DFT results

rev-vdW-DF2 gives the neutral point defect V_{Se} (next to 3 In) in ordered In0.5Ga0.5Se (space group R3m) (biaxial ε_∥ = -1.6%, (0001) plane in the ordered lattice's basis, cell size 28 atoms, μ_i at pure-element values) (remark: doubtful: it includes the strain energy of another functional's geometry) a defect formation energy of 1.29 eV.

HSE06@PBE gives Sr3As4 (space group Fdd2) a calculated band gap of 1.09 eV.

DFT-r2SCAN gives a sheet of In3GaTe4 an average nearest-neighbor distance of 2.735 Å, a vertical distance between the top and bottom atoms of 5.522 Å, a unit-cell edge length a of 4.271 Å, a unit cell dimension b of 7.407 Å, a mean bond length at the In site for 4-fold coordination of 2.816 Å and a mean bond length at the Ga site for 4-fold coordination of 2.691 Å.

MACE-MPA-0 (machine-learned potential) gives VCoNiSi3 (space group R3m) a ΔE_f of -0.38 eV/atom.

DFT (LDA) predicts that InGaNAs (space group P3m1) has a mean density of states in a window of roughly ±0.2 eV centred on E_F of 0.353 states/eV per atom.

HSE06@PBE gives ordered LiCl0.75Br0.25 (space group C2/m) a calculated minimum vertical band gap of 6.835 eV.

DFT-PBEsol predicts that the point defect In_{Pb} (site 1 of 2) in Pb4SnSe5 (space group I4/mmm) (doped with 25% indium) has a calculated HOMO-LUMO energy gap ΔE_HL of 0.000 eV.

DFT-r2SCAN gives TiPt3Si4 (space group Pm) a mean density of states in a window of roughly ±0.4 eV centred on E_F of 0.443 states/eV per atom.

DFT-PBE gives an Au9HgSn2(100) slab (space group C2) (13.2 Å thin film) a vacuum work function of 4.56 eV.

PBE+D3(BJ) gives InGaSeTe (space group R3m) a bulk modulus B of 26 GPa.

PW91 gives a slab model of the (0001) surface of Re3Ni (film thickness ~9 Å) a vacuum work function of 4.95 eV.

DFT-PBEsol predicts that the neutral point defect V_{H} in sodium tetrahydridoborate (space group P42/nmc) (24-atom supercell) has a total magnetic moment per cell of 1 Bohr magnetons and a maximum site-projected spin moment of 0.093 Bohr magnetons.